Simulation summary

CaLaPd2Sb2 in P-3m1
functional: HSE06
formation energy per atom: -1.22 eV/atom

LaScAs in P4/nmm, #129
functional: vdW-DF3-opt2
formation energy per atom: -1.06 eV/atom

YSc₂In₂N₅ in Cm, #8
functional: PET-OMAD-S+D3(BJ) (machine-learned potential)
formation energy per atom: -1.24 eV/atom

CdSnPAs in Cc, #9
functional: HSE06
formation energy per atom: -0.18 eV/atom

K2SrCd2S4 in C2/m
functional: PBEsol
formation energy per atom: -1.18 eV/atom

TiPtCu2 in Cmcm
functional: LDA
remark: doubtful: it includes the strain energy of another functional's geometry
formation energy per atom: -0.38 eV/atom

AlGa₂N₃ in Imm2, #44
functional: RPA@r²SCAN
formation energy per atom: -0.95 eV/atom

NiAuIn₂ in P3̄m1, #164
functional: PET-OMat-S (machine-learned potential)
formation energy per atom: -0.18 eV/atom

Hf₂CS MAX phase in P6₃/mmc, #194
functional: LDA
formation energy per atom: -1.54 eV/atom

CsCd2GaSe4 in I-42m
functional: HSE06
formation energy per atom: -0.81 eV/atom

Ta₅WCN₅ in P3m1, #156
functional: PBEsol
formation energy per atom: -1.01 eV/atom

Ca₂ZnPtN in P4/mmm, #123
functional: r2SCAN
formation energy per atom: -0.70 eV/atom

La₂PtTe in R3̄m, #166
functional: r2SCAN
formation energy per atom: -1.54 eV/atom

Ag₂O (silver(I) oxide) in P4₂/mnm, #136
functional: r2SCAN
formation energy per atom: -0.05 eV/atom
experiment: Ag2O (Pn-3m): formation enthalpy -31.1 kJ/mol, or -0.107 eV/atom (298.15 K)

antiperovskite Ti₃InN
functional: LDA
remark: doubtful: it includes the strain energy of another functional's geometry
formation energy per atom: -1.09 eV/atom

Ba2AlGa3Se8 in Pm
functional: PBEsol
formation energy per atom: -1.14 eV/atom

Li₃BiSe₄ in Cmmm, #65
functional: PBEsol
formation energy per atom: -0.68 eV/atom

TaNbMo2P4 in Amm2
functional: AM05
formation energy per atom: -0.89 eV/atom

ordered Sr₀.₅Ca₀.₅PbTe₀.₅Se₁.₅ in Pm, #6
functional: PET-OMat-S (machine-learned potential)
formation energy per atom: -1.20 eV/atom

MoIr₂ in Cmcm, #63
functional: r2SCAN
formation energy per atom: -0.35 eV/atom

Al2Te2BrI in Cm
functional: r2SCAN
remark: doubtful: it includes the strain energy of another functional's geometry
formation energy per atom: -0.85 eV/atom

BaN₂ (barium pernitride) in C2/c, #15
functional: HSE06
formation energy per atom: -0.40 eV/atom
experiment: formation enthalpy -172 kJ/mol

ScY₃Ag₂ in P4/mmm, #123
functional: PBEsol
formation energy per atom: -0.20 eV/atom

ScZrZn in P4/nmm
functional: r²SCAN+D3(BJ)-ATM
formation energy per atom: -0.24 eV/atom

Pd₁₀ZnIn in C2/m, #12
functional: r2SCAN
formation energy per atom: -0.30 eV/atom

PdNiCl₆ in R3̄, #148
functional: r2SCAN
remark: not the ground state
formation energy per atom: -0.65 eV/atom

double perovskite Ba2ScNbO6 in Fm-3m
functional: PBEsol
formation energy per atom: -3.23 eV/atom

Na₃Au₂I in P4/mmm, #123
functional: vdW-DF3-opt1
formation energy per atom: -0.56 eV/atom

TiPtSi in P6̄2m, #189
functional: r2SCAN
formation energy per atom: -1.03 eV/atom

Sr₃ZnMg₃Si₂ in P6̄2m, #189
functional: HSE06
remark: doubtful: it includes the strain energy of another functional's geometry
formation energy per atom: -0.28 eV/atom

TaCuAl in I4mm, #107
functional: PET-OMAD-S (machine-learned potential)
formation energy per atom: -0.19 eV/atom

TaNbMoAu in F4̄3m, #216
functional: HSE06
remark: doubtful: it includes the strain energy of another functional's geometry
formation energy per atom: 0.06 eV/atom